Q: What does PBEsol give for FH11Sc4 (space group Cm, no. 8)?
A: The formation energy from the elements is -0.84 eV/atom.

Q: What does PBEsol give for NaGaCl3Br (space group Cm) (remark: doubtful)?
A: The harmonic average of the effective mass of holes over crystal directions is 1.986 mₑ.

Task: estimate the HSE06 result for Lu3O (space group P63/mcm, no. 193) ((10-10)-plane biaxial strain: -0.8%).
Answer: computed electronic band gap 0.00 eV

Task: estimate the PBEsol result for lanthanum orthotantalate (space group P-4m2, no. 115).
Answer: computed Eg^dir 2.481 eV

Task: estimate the r2SCAN result for CoIr2Mo (space group Cmcm, no. 63) ((001)-plane biaxial strain: -0.75%).
Answer: longest Co bond length in the first coordination shell 2.686 Å and out-of-plane strain normal to (001) 0.518 %

Task: estimate the PBEsol result for Au2InSn (space group R3m, no. 160) (remark: doubtful).
Answer: electronic density of states near the Fermi level (within about 0.4 eV) 0.375 states/eV per atom

Q: What does r2SCAN give for Ba5As2OTe (space group P4/mmm) (on the lattice of Ba5Sb2OTe)?
A: The single-crystal elastic constant C33 is 45.07 GPa, the single-crystal elastic constant C44 is 16.94 GPa, the Hill-averaged Poisson ratio is 0.217, the longitudinal wave speed cL in a polycrystal is 3.334 km s⁻¹, the shear sound speed (polycrystalline) is 2.003 km s⁻¹ and the Debye temperature from elastic constants is 194.9 K.

Q: What does r2SCAN give for FeHf3Rh2 (space group P4/mmm, no. 123) ((001)-plane biaxial strain: -1.2%) (remark: doubtful)?
A: The strain energy Es is 4.043 meV per atom.